Simulation summary

rutile CrO2 (P42/mnm), (100) surface, 8.8 Å film by PBEsol → density of states within about 0.2 eV of the Fermi energy 0.373 states/eV per atom, spin polarisation near the Fermi level 99.95 %, maximum site-projected spin moment 2.134 μ_B
CuTe (Fm-3m) by PBEsol → density of states within about 0.2 eV of the Fermi energy 0.492 states/eV per atom, mean carrier speed at the Fermi energy 9.658 10⁵ m/s
nickel monosilicide (Pmmn) by optB86b-vdW → density of states within about 0.2 eV of the Fermi energy 0.279 states/eV per atom, mean carrier speed at the Fermi energy 5.910 10⁵ m/s
Hf2Au (110) (I4/mmm), 9.1 Å thick by WC → density of states within about 0.2 eV of the Fermi energy 1.326 states/eV per atom
ZrGa2-type TiAl2 by PBEsol → density of states within about 0.2 eV of the Fermi energy 0.432 states/eV per atom
CoFe, (110)-oriented film, approximately 10 Å thick by PBE → density of states within about 0.2 eV of the Fermi energy 0.660 states/eV per atom, maximum site-projected spin moment 2.885 μ_B
Al2B2N3P (Cm) by PBE+D3 → density of states within about 0.2 eV of the Fermi energy 0.217 states/eV per atom
BaAu2 (P6/mmm) by PBE+D3(BJ) (remark: doubtful) → density of states within about 0.2 eV of the Fermi energy 0.312 states/eV per atom
BaHfSbBi (11-20) (R3m), 6.6 Å thick by PBE → density of states within about 0.2 eV of the Fermi energy 0.864 states/eV per atom
HfTiC (R3m) by vdW-DF-C09 → density of states within about 0.2 eV of the Fermi energy 0.571 states/eV per atom, mean carrier speed at the Fermi energy 3.293 10⁵ m/s
Nb2WMo2 (110) (C2/m), 4.2 Å thick by PBE → density of states within about 0.2 eV of the Fermi energy 1.160 states/eV per atom
BaCu2As2 (I4/mmm) by PBEsol+D3 → density of states within about 0.2 eV of the Fermi energy 0.471 states/eV per atom